Q: What does r2SCAN+U+rVV10 give for MgMnBr4 in R-3m (remark: the magnetic order is undecided)?
A: The site magnetic moment (max.) is 4.56 μB, the saturation magnetic polarisation Js is 0.36 T and the energy of the lowest non-ferromagnetic order relative to the ferromagnetic state is 0.0 meV per magnetic atom.

Q: What does r2SCAN+U give for CrF6LiNa2 in Fm-3m, cubic?
A: The site magnetic moment (max.) is 2.38 μB, the saturation magnetic polarisation Js is 0.00 T and the energy of the lowest non-ferromagnetic order relative to the ferromagnetic state is -1 meV per magnetic atom.

Task: estimate the r²SCAN result for NbO3Ra in R-3m, rhombohedral.
Answer: site magnetic moment (max.) 0.26 μB, saturation magnetic polarisation Js 0.05 T, Fermi-level spin polarization magnitude 87 % and energy of the lowest non-ferromagnetic order relative to the ferromagnetic state 5.1 meV per magnetic atom

Q: What does PBEsol give for H6K3Pt in P-3m1, trigonal?
A: The site magnetic moment (max.) is 0.03 μB, the saturation magnetic polarisation Js is 0.05 T and the Fermi-level spin polarization magnitude is 29 %.

Task: estimate the r2SCAN+U result for LiCo3MoO5 in C2/c.
Answer: site magnetic moment (max.) 2.61 μB, saturation magnetic polarisation Js 0.00 T and energy of the lowest non-ferromagnetic order relative to the ferromagnetic state -66 meV per magnetic atom

Q: What does r2SCAN+rVV10 give for C3I9Y8 in C2/m, monoclinic (remark: the magnetic order is undecided)?
A: The site magnetic moment (max.) is 0.07 μB, the saturation magnetic polarisation Js is 0.01 T and the Fermi-level spin polarization magnitude is 0.0 %.

Task: estimate the r²SCAN result for La2Sb3Yb2 in I213, cubic (remark: the magnetic order is undecided).
Answer: site magnetic moment (max.) 0.16 μB, saturation magnetic polarisation Js 0.04 T, Fermi-level spin polarization magnitude 46 % and energy of the lowest non-ferromagnetic order relative to the ferromagnetic state 3 meV per magnetic atom

Task: estimate the r²SCAN result for Ce2MnN3 in Immm, orthorhombic.
Answer: site magnetic moment (max.) 2.58 μB, saturation magnetic polarisation Js 0.00 T, Fermi-level spin polarization magnitude 0.0 % and energy of the lowest non-ferromagnetic order relative to the ferromagnetic state -124 meV per magnetic atom

Q: What does r²SCAN give for BaCo6Ni6B6 in R-3m?
A: The site magnetic moment (max.) is 0.60 μB, the saturation magnetic polarisation Js is 0.23 T, the Fermi-level spin polarization magnitude is 33 % and the energy of the lowest non-ferromagnetic order relative to the ferromagnetic state is 6 meV per magnetic atom.

Task: estimate the r²SCAN result for CoGeHf in P-62m, hexagonal.
Answer: site magnetic moment (max.) 1.28 μB, saturation magnetic polarisation Js 0.00 T, Fermi-level spin polarization magnitude 0.0 % and energy of the lowest non-ferromagnetic order relative to the ferromagnetic state -67 meV per magnetic atom

Task: estimate the r²SCAN result for LiRh in Pm-3m (remark: the magnetic order is undecided).
Answer: site magnetic moment (max.) 0.37 μB, saturation magnetic polarisation Js 0.18 T, Fermi-level spin polarization magnitude 35 % and energy of the lowest non-ferromagnetic order relative to the ferromagnetic state 3 meV per magnetic atom

Task: estimate the r²SCAN result for Ca6PSr2 in Fm-3m, cubic.
Answer: site magnetic moment (max.) 0.07 μB, saturation magnetic polarisation Js 0.04 T and Fermi-level spin polarization magnitude 68 %

Task: estimate the r²SCAN result for InLuRu2 in Fm-3m, cubic.
Answer: site magnetic moment (max.) 0.18 μB, saturation magnetic polarisation Js 0.06 T, Fermi-level spin polarization magnitude 15 % and energy of the lowest non-ferromagnetic order relative to the ferromagnetic state 0.6 meV per magnetic atom

Q: What does r2SCAN+rVV10 give for CrHS4W in P3m1, trigonal?
A: The site magnetic moment (max.) is 2.48 μB, the saturation magnetic polarisation Js is 0.00 T and the energy of the lowest non-ferromagnetic order relative to the ferromagnetic state is -52.6 meV per magnetic atom.

Q: What does r²SCAN give for CeRu2P2 in I4/mmm (remark: the magnetic order is undecided)?
A: The site magnetic moment (max.) is 0.71 μB, the saturation magnetic polarisation Js is 0.09 T, the Fermi-level spin polarization magnitude is 30 % and the energy of the lowest non-ferromagnetic order relative to the ferromagnetic state is 2 meV per magnetic atom.

Q: What does r2SCAN+U give for RbLi2FeF6 in R-3?
A: The site magnetic moment (max.) is 4.11 μB, the saturation magnetic polarisation Js is 0.00 T and the energy of the lowest non-ferromagnetic order relative to the ferromagnetic state is -0.6 meV per magnetic atom.

Q: What does r²SCAN give for Al2BeTi2 in I4/mmm, tetragonal (remark: the magnetic order is undecided)?
A: The site magnetic moment (max.) is 0.37 μB, the saturation magnetic polarisation Js is 0.17 T, the Fermi-level spin polarization magnitude is 46 % and the energy of the lowest non-ferromagnetic order relative to the ferromagnetic state is 3 meV per magnetic atom.

Task: estimate the r²SCAN result for CaCuSi in P63/mmc (remark: the magnetic order is undecided).
Answer: site magnetic moment (max.) 0.04 μB, saturation magnetic polarisation Js 0.04 T and Fermi-level spin polarization magnitude 46 %

Task: estimate the r2SCAN+rVV10 result for V2OBr4 in C2/m.
Answer: site magnetic moment (max.) 2.24 μB, saturation magnetic polarisation Js 0.31 T, Fermi-level spin polarization magnitude 100 % and energy of the lowest non-ferromagnetic order relative to the ferromagnetic state 12 meV per magnetic atom

Task: estimate the r²SCAN result for CuLa6Zn in P4/mmm, tetragonal.
Answer: site magnetic moment (max.) 0.25 μB, saturation magnetic polarisation Js 0.00 T, Fermi-level spin polarization magnitude 5 % and energy of the lowest non-ferromagnetic order relative to the ferromagnetic state -55 meV per magnetic atom

Q: What does r²SCAN give for MAX-phase GaNV2?
A: The site magnetic moment (max.) is 0.81 μB, the saturation magnetic polarisation Js is 0.00 T, the Fermi-level spin polarization magnitude is 0.0 % and the energy of the lowest non-ferromagnetic order relative to the ferromagnetic state is -10 meV per magnetic atom.

Task: estimate the r2SCAN+rVV10 result for manganese(III) chloride in Cc, monoclinic.
Answer: site magnetic moment (max.) 3.60 μB, saturation magnetic polarisation Js 0.00 T and energy of the lowest non-ferromagnetic order relative to the ferromagnetic state -7 meV per magnetic atom

Q: What does r²SCAN give for Al3Co2Ge2Re in P-1, triclinic?
A: The site magnetic moment (max.) is 0.55 μB, the saturation magnetic polarisation Js is 0.08 T, the Fermi-level spin polarization magnitude is 32 % and the energy of the lowest non-ferromagnetic order relative to the ferromagnetic state is 8 meV per magnetic atom.

Q: What does r²SCAN give for PbRh4TlY2 in R-3m, rhombohedral?
A: The site magnetic moment (max.) is 0.22 μB, the saturation magnetic polarisation Js is 0.06 T, the Fermi-level spin polarization magnitude is 55 % and the energy of the lowest non-ferromagnetic order relative to the ferromagnetic state is 5 meV per magnetic atom.

Q: What does r²SCAN give for Li2MnO6W in R3, rhombohedral?
A: The site magnetic moment (max.) is 2.39 μB, the saturation magnetic polarisation Js is 0.00 T and the energy of the lowest non-ferromagnetic order relative to the ferromagnetic state is -7 meV per magnetic atom.

Task: estimate the r²SCAN result for Li3MnOF3 in P4/nmm.
Answer: site magnetic moment (max.) 4.05 μB, saturation magnetic polarisation Js 0.00 T and energy of the lowest non-ferromagnetic order relative to the ferromagnetic state -119 meV per magnetic atom

Q: What does r²SCAN give for CoH5Zr2 in P4/ncc, tetragonal?
A: The site magnetic moment (max.) is 1.06 μB, the saturation magnetic polarisation Js is 0.22 T, the Fermi-level spin polarization magnitude is 10 % and the energy of the lowest non-ferromagnetic order relative to the ferromagnetic state is 26 meV per magnetic atom.

Task: estimate the r2SCAN+rVV10 result for Li2CrI6 in C2/m (remark: the magnetic order is undecided).
Answer: site magnetic moment (max.) 3.03 μB, saturation magnetic polarisation Js 0.00 T and energy of the lowest non-ferromagnetic order relative to the ferromagnetic state 0.0 meV per magnetic atom

Q: What does r²SCAN give for LaPb in Pmmm?
A: The site magnetic moment (max.) is 0.22 μB, the saturation magnetic polarisation Js is 0.00 T, the Fermi-level spin polarization magnitude is 0.0 % and the energy of the lowest non-ferromagnetic order relative to the ferromagnetic state is -10 meV per magnetic atom.

Task: estimate the r²SCAN result for CoCuS4 in P21/c, monoclinic (remark: the magnetic order is undecided).
Answer: site magnetic moment (max.) 0.77 μB, saturation magnetic polarisation Js 0.05 T, Fermi-level spin polarization magnitude 58 % and energy of the lowest non-ferromagnetic order relative to the ferromagnetic state 3 meV per magnetic atom

Task: estimate the r²SCAN result for Sb2Ti3Zr in P4/mmm, tetragonal.
Answer: site magnetic moment (max.) 0.59 μB, saturation magnetic polarisation Js 0.00 T, Fermi-level spin polarization magnitude 0.0 % and energy of the lowest non-ferromagnetic order relative to the ferromagnetic state -7 meV per magnetic atom

Task: estimate the r²SCAN result for CrIr in P4/mmm, tetragonal.
Answer: site magnetic moment (max.) 2.63 μB, saturation magnetic polarisation Js 0.00 T, Fermi-level spin polarization magnitude 0.0 % and energy of the lowest non-ferromagnetic order relative to the ferromagnetic state -234 meV per magnetic atom